DFT results

## Pd3PtSi4 [Pm]
PBEsol results
longitudinal sound speed in the polycrystalline material: 5.542 km/s
polycrystalline shear wave velocity: 2.851 km/s
Debye temperature from elastic constants: 388.7 K

## ordered Ga0.4Al0.6P0.2Sb0.6As0.2 [C2]
MACE-MPA-0 (machine-learned potential) results
longitudinal sound speed in the polycrystalline material: 4.748 km/s
polycrystalline shear wave velocity: 2.598 km/s
Debye temperature from elastic constants: 289.6 K